{"formula": "monolayer of MoS2, then modified (added O: 5.7 per nm²)", "case": "recoil ejection of S from the surface, kick along the outward normal to the S atom, which has 2 S-Mo and 1 S-S bonds to the surface and lies 4.55 Å below the highest atom, 1.40 nm² cell at 0 K, one trajectory after a recoil of 6.802 eV", "xc": "r2SCAN molecular dynamics", "atomic-sphere magnetic moment of the S at t = 8.56 fs [Bohr magnetons]": 0.00, "atomic-sphere magnetic moment of the S at t = 18.58 fs [Bohr magnetons]": 0.42, "atomic-sphere magnetic moment of the S at t = 28.56 fs [Bohr magnetons]": 0.51, "atomic-sphere magnetic moment of the S at t = 42.61 fs [Bohr magnetons]": 1.01, "atomic-sphere magnetic moment of the S at t = 58.8 fs [Bohr magnetons]": 1.18, "atomic-sphere magnetic moment of the S at t = 76.29 fs [Bohr magnetons]": 1.19}
{"formula": "S/Cu(110) at a coverage of 1.4 atoms/nm²", "case": "recoil ejection of S from the surface, kick along the outward normal to the S atom, which has 5 S-Cu bonds to the surface and is outermost, 0.72 nm² cell at 0 K, one trajectory after a recoil of 5.627 eV", "xc": "r2SCAN molecular dynamics", "atomic-sphere magnetic moment of the S at t = 9.2 fs [Bohr magnetons]": 0.00, "atomic-sphere magnetic moment of the S at t = 19.82 fs [Bohr magnetons]": 0.00, "atomic-sphere magnetic moment of the S at t = 33.22 fs [Bohr magnetons]": 0.00, "atomic-sphere magnetic moment of the S at t = 48.09 fs [Bohr magnetons]": 0.72, "atomic-sphere magnetic moment of the S at t = 71.66 fs [Bohr magnetons]": 0.88, "atomic-sphere magnetic moment of the S at t = 101.38 fs [Bohr magnetons]": 0.95}